DFT results

* perovskite SrHfO3 with 1 Sc and 1 Ta both substituting for Hf per 8 formula units, lowest arrangement found, stress-free, space group P-1, pseudocubic axes a ≤ b ≤ c: PBEsol on r2SCAN+rVV10 geometries (remark: not checked against measurements) average a-axis dynamical effective charge of oxygen -2.73 e, average O Born charge Z* parallel to b -2.76 e, avg. O Born effective charge (BEC, cc component) -2.77 e
* perovskite CaTiO3 with 2 Y for Ca and 2 Al for Ti in 8 formula units, one quasi-random cell, stress-free, space group P1, pseudocubic axes a ≤ b ≤ c: PBEsol on r2SCAN+rVV10 geometries (remark: not checked against measurements) average a-axis dynamical effective charge of oxygen -2.82 e, average O Born charge Z* parallel to b -2.81 e, avg. O Born effective charge (BEC, cc component) -2.84 e
* rutile TiO2 with 2 Al for Ti and 2 F for O in 8 formula units, lowest arrangement found, stress-free, space group Cm, the ideal rutile cell's axes a ≤ b: PBEsol on r2SCAN+rVV10 geometries (remark: not checked against measurements) average a-axis dynamical effective charge of oxygen -2.54 e, average O Born charge Z* parallel to b -2.54 e, avg. O Born effective charge (BEC, cc component) -3.15 e, average a-axis dynamical effective charge of fluorine -1.49 e, average F Born charge Z* parallel to b -1.49 e, avg. F Born effective charge (BEC, cc component) -1.53 e
* superlattice built from repeated rutile TiO2/SnO2 (001) bilayers, 2 and 2 cation planes in turn, stress-free, space group P-421m, the ideal rutile cell's axes a ≤ b: PBEsol on r2SCAN+rVV10 geometries (remark: not checked against measurements) average a-axis dynamical effective charge of oxygen -2.64 e, average O Born charge Z* parallel to b -2.64 e, avg. O Born effective charge (BEC, cc component) -2.93 e
* Ruddlesden-Popper Ca4Ti3O10, stress-free, space group P21/c, the ideal Ruddlesden-Popper cell's axes a ≤ b: PBEsol on r2SCAN+rVV10 geometries (remark: not checked against measurements; the Ruddlesden-Popper cell can't hold tilts that may lower it) average a-axis dynamical effective charge of oxygen -3.00 e, average O Born charge Z* parallel to b -3.00 e, avg. O Born effective charge (BEC, cc component) -2.86 e
* perovskite SrTiO3 with 1 Mg for Ti and 2 La for Sr in 4 formula units, lowest arrangement found, stress-free, space group P1, pseudocubic axes a ≤ b ≤ c: PBEsol on r2SCAN+rVV10 geometries (remark: not checked against measurements) average a-axis dynamical effective charge of oxygen -2.85 e, average O Born charge Z* parallel to b -2.80 e, avg. O Born effective charge (BEC, cc component) -2.91 e
* Ruddlesden-Popper phase Sr3Ti2O7, (001) film at -2% biaxial strain, space group Ccce, the ideal Ruddlesden-Popper cell's axes a ≤ b: PBEsol on r2SCAN+rVV10 geometries (remark: not checked against measurements) average a-axis dynamical effective charge of oxygen -3.13 e, average O Born charge Z* parallel to b -3.13 e, avg. O Born effective charge (BEC, cc component) -2.74 e
* SrZrO3 (perovskite), (001) film at -3% biaxial strain, space group P21/m, pseudocubic axes a ≤ b: PBEsol on r2SCAN+rVV10 geometries (remark: not checked against measurements) average a-axis dynamical effective charge of oxygen -2.82 e, average O Born charge Z* parallel to b -2.82 e, avg. O Born effective charge (BEC, cc component) -2.78 e
* SrTiO3–LaScO3 perovskite superlattice with (111) orientation, 2 and 2 cation planes in turn, stress-free, space group P1, pseudocubic axes a ≤ b ≤ c: PBEsol on r2SCAN+rVV10 geometries (remark: not checked against measurements) average a-axis dynamical effective charge of oxygen -2.85 e, average O Born charge Z* parallel to b -2.89 e, avg. O Born effective charge (BEC, cc component) -2.90 e
* rutile-structured TiO2 with 1 strontium substituted for titanium and 1 missing oxygen atom per 8 formula units, lowest arrangement found, stress-free, space group Cm, the ideal rutile cell's axes a ≤ b: PBEsol on r2SCAN+rVV10 geometries (remark: not checked against measurements) average a-axis dynamical effective charge of oxygen -2.51 e, average O Born charge Z* parallel to b -2.51 e, avg. O Born effective charge (BEC, cc component) -2.89 e
* perovskite SrTiO3 with 1 Sc and 1 Nb both substituting for Ti per 8 formula units, lowest arrangement found, stress-free, space group P1, pseudocubic axes a ≤ b ≤ c: PBEsol on r2SCAN+rVV10 geometries (remark: not checked against measurements; functionals give different space groups) average a-axis dynamical effective charge of oxygen -2.98 e, average O Born charge Z* parallel to b -3.10 e, avg. O Born effective charge (BEC, cc component) -3.10 e
* a (111) superlattice of rock-salt MgO and BeO, 2 and 1 cation planes in turn, stress-free, space group Pc, pseudocubic axes a ≤ b ≤ c: PBEsol on r2SCAN+rVV10 geometries (remark: not checked against measurements; the rock-salt cell is probably only metastable; the rock-salt cell is far from its ideal form; functionals give different space groups) average a-axis dynamical effective charge of oxygen -1.88 e, average O Born charge Z* parallel to b -1.88 e, avg. O Born effective charge (BEC, cc component) -1.97 e